Mo(100) + 20.2 Cl/nm² (adsorbed on the bare surface), surface area of 0.79 nm² per cell
functional: r²SCAN+rVV10
remark: a rebuilt layer, which a real surface needn't reach; from a provisional projection; r2SCAN+rVV10's magnetism here may be an artefact
initial-state average ICOHP of the back bonds to Mo left unbroken, for surface Mo that gains 1 added Cl neighbors: -2.03 eV
mean ICOHP of the intact Mo–Mo back bonds after modification, for surface Mo bonded to 1 added Cl: -2.22 eV